Formula, Theory, Remark, Transition-state Ru–C bond length for the bond being broken [Å], "Transition-state imaginary-mode wavenumber with immobile slab atoms, sign dropped [cm⁻¹]", net adsorbate charge at the transition state from Bader analysis [e], ZPE difference between transition state and initial state [eV]
reaction RuO(Cp)* → RuO* + (Cp)* on Ru(10-15), rev-vdW-DF2, "the barrier may be too low, as DFT didn't follow the whole path", 2.59, 62, -0.91, -0.05